Compound & Space group & System & Method & Remark & ΔE$_{sub}$ [eV] \\
\hline
Co$_7$Hf$_4$Ge$_6$ & Im$\bar{3}$m & Cd dopant on a Ge site (CdGe), 1 in 12 & r2SCAN+SOC & - & 1.85 \\
Ti3AlC & Pm-3m & Sc substituting for Ti, 1 in 24 & r²SCAN & - & 0.22 \\
Au$_2$Nb & Cmcm & Cu dopant on an Au site (CuAu), 1 in 24 & vdW-DF & doubtful: it includes the strain energy of another functional's geometry & 0.30 \\
GaCa$_3$O & Pm$\bar{3}$m & Hg dopant on a Ga site (HgGa), 1 in 7 & PET-OMAD-S (machine-learned potential) & - & -0.10 \\
α-copper indium diselenide & - & Y dopant on an In site (YIn), 1 in 8 & HSE & doubtful: it includes the strain energy of another functional's geometry & -2.56 \\
Au$_2$Zr & I4/mmm & Cu dopant on an Au site (CuAu), 1 in 18 & r²SCAN & - & 0.84 \\
germanium (Ge) & P$\bar{3}$m1 & substitutional Rh dopant (RhGe), 1 in 36 & AM05 & doubtful: it includes the strain energy of another functional's geometry & 0.45 \\
AlIn$_4$N$_2$As$_3$ & Cm & Sn dopant on an In site (SnIn) (next to 4 As), 1 in 12 & r²SCAN & - & 0.39 \\
ε-Al$_8$Fe$_5$ & - & Mn dopant on an Al site (MnAl) (12-fold site), 1 in 16 & r²SCAN & doubtful: it includes the strain energy of another functional's geometry & 0.27 \\
Pd$_5$ScTe & P4/mmm & Se dopant on a Te site (SeTe), 1 in 4 & r²SCAN & - & 0.17 \\
W$_2$LaSi$_2$C & P4/mmm & Al dopant on a Si site (AlSi), 1 in 8 & HSE & doubtful: it includes the strain energy of another functional's geometry & 0.50 \\
RuNb$_3$ & Fm$\bar{3}$m & Mo dopant on a Nb site (MoNb) (next to 8 Nb), 1 in 24 & PET-OMat-S (machine-learned potential) & - & -0.09 \\